CuCo4GaS8 (F-43m)
functional: DFT-r2SCAN
wavenumber of the most intense Raman band: 286 cm⁻¹
percentage of the total Raman spectral area in the strongest line: 26
scattering efficiency of the strongest Raman-active phonon: 5900 ×10⁻⁹ per cm per sr
sum of the scattering efficiencies of all Raman lines: 23000 ×10⁻⁹ per cm per sr
average electronic permittivity εel: 14.01

Mg2SnS4 (Pnma)
functional: DFT-r2SCAN
wavenumber of the most intense Raman band: 354 cm⁻¹
percentage of the total Raman spectral area in the strongest line: 58
scattering efficiency of the strongest Raman-active phonon: 1900 ×10⁻⁹ per cm per sr
sum of the scattering efficiencies of all Raman lines: 3200 ×10⁻⁹ per cm per sr
average electronic permittivity εel: 5.08

Ba2YAuO6 (Fm-3m)
functional: DFT-r2SCAN
wavenumber of the most intense Raman band: 659 cm⁻¹
percentage of the total Raman spectral area in the strongest line: 56
scattering efficiency of the strongest Raman-active phonon: 3800 ×10⁻⁹ per cm per sr
sum of the scattering efficiencies of all Raman lines: 6800 ×10⁻⁹ per cm per sr
average electronic permittivity εel: 5.24

CaLaAsTe (R3m, #160)
functional: r2SCAN+rVV10 and r2SCAN
wavenumber of the most intense Raman band: 162 cm⁻¹
percentage of the total Raman spectral area in the strongest line: 55
scattering efficiency of the strongest Raman-active phonon: 1700 ×10⁻⁹ per cm per sr
sum of the scattering efficiencies of all Raman lines: 3200 ×10⁻⁹ per cm per sr
average electronic permittivity εel: 8.61

MgHf2O5 (Cmcm, #63)
functional: DFT-r2SCAN
wavenumber of the most intense Raman band: 645 cm⁻¹
percentage of the total Raman spectral area in the strongest line: 23
scattering efficiency of the strongest Raman-active phonon: 67 ×10⁻⁹ per cm per sr
sum of the scattering efficiencies of all Raman lines: 300 ×10⁻⁹ per cm per sr
average electronic permittivity εel: 3.56

PO2F (P212121)
functional: r2SCAN+rVV10 and r2SCAN
wavenumber of the most intense Raman band: 604 cm⁻¹
percentage of the total Raman spectral area in the strongest line: 33
scattering efficiency of the strongest Raman-active phonon: 58 ×10⁻⁹ per cm per sr
sum of the scattering efficiencies of all Raman lines: 180 ×10⁻⁹ per cm per sr
average electronic permittivity εel: 2.32

SrLaAgS3 (Pnma, #62)
functional: r2SCAN+rVV10 and r2SCAN
wavenumber of the most intense Raman band: 286 cm⁻¹
percentage of the total Raman spectral area in the strongest line: 19
scattering efficiency of the strongest Raman-active phonon: 190 ×10⁻⁹ per cm per sr
sum of the scattering efficiencies of all Raman lines: 980 ×10⁻⁹ per cm per sr
average electronic permittivity εel: 5.75

Sn2O(CN2) (Pccn)
functional: DFT-r2SCAN
wavenumber of the most intense Raman band: 157 cm⁻¹
percentage of the total Raman spectral area in the strongest line: 22
scattering efficiency of the strongest Raman-active phonon: 880 ×10⁻⁹ per cm per sr
sum of the scattering efficiencies of all Raman lines: 4000 ×10⁻⁹ per cm per sr
average electronic permittivity εel: 5.66

La3Al5O12 garnet
functional: DFT-r2SCAN
wavenumber of the most intense Raman band: 380 cm⁻¹
percentage of the total Raman spectral area in the strongest line: 16
scattering efficiency of the strongest Raman-active phonon: 15 ×10⁻⁹ per cm per sr
sum of the scattering efficiencies of all Raman lines: 99 ×10⁻⁹ per cm per sr
average electronic permittivity εel: 3.56

CuInSiTe4 (I-4, #82)
functional: r2SCAN+rVV10 and r2SCAN
wavenumber of the most intense Raman band: 130 cm⁻¹
percentage of the total Raman spectral area in the strongest line: 35
scattering efficiency of the strongest Raman-active phonon: 12000 ×10⁻⁹ per cm per sr
sum of the scattering efficiencies of all Raman lines: 35000 ×10⁻⁹ per cm per sr
average electronic permittivity εel: 9.78

double perovskite Sr2YSbO6
functional: DFT-r2SCAN
wavenumber of the most intense Raman band: 743 cm⁻¹
percentage of the total Raman spectral area in the strongest line: 38
scattering efficiency of the strongest Raman-active phonon: 92 ×10⁻⁹ per cm per sr
sum of the scattering efficiencies of all Raman lines: 240 ×10⁻⁹ per cm per sr
average electronic permittivity εel: 3.70

RbLiCrO4 (P31c)
functional: DFT-r2SCAN
wavenumber of the most intense Raman band: 929 cm⁻¹
percentage of the total Raman spectral area in the strongest line: 31
scattering efficiency of the strongest Raman-active phonon: 140 ×10⁻⁹ per cm per sr
sum of the scattering efficiencies of all Raman lines: 460 ×10⁻⁹ per cm per sr
average electronic permittivity εel: 2.69

Ag2IF·H2O (P21)
functional: r2SCAN+rVV10 and r2SCAN
wavenumber of the most intense Raman band: 85 cm⁻¹
percentage of the total Raman spectral area in the strongest line: 43
scattering efficiency of the strongest Raman-active phonon: 1500 ×10⁻⁹ per cm per sr
sum of the scattering efficiencies of all Raman lines: 3500 ×10⁻⁹ per cm per sr
average electronic permittivity εel: 4.56

WO(P2O7) (C2/m, #12)
functional: r2SCAN+rVV10 and r2SCAN
wavenumber of the most intense Raman band: 1030 cm⁻¹
percentage of the total Raman spectral area in the strongest line: 19
scattering efficiency of the strongest Raman-active phonon: 170 ×10⁻⁹ per cm per sr
sum of the scattering efficiencies of all Raman lines: 880 ×10⁻⁹ per cm per sr
average electronic permittivity εel: 3.39

NbS (P-6m2)
functional: DFT-r2SCAN
wavenumber of the most intense Raman band: 355 cm⁻¹

BiAlO3 (P4mm, #99)
functional: DFT-r2SCAN
wavenumber of the most intense Raman band: 280 cm⁻¹
percentage of the total Raman spectral area in the strongest line: 69
scattering efficiency of the strongest Raman-active phonon: 460 ×10⁻⁹ per cm per sr
sum of the scattering efficiencies of all Raman lines: 670 ×10⁻⁹ per cm per sr
average electronic permittivity εel: 5.22